Simulation summary

- SrRhZn11 (C2/m): DFT-r2SCAN volume 16 Å³/atom
- monoclinic SrLa3NiCoO8 (No. 6): r2SCAN+U volume 13 Å³/atom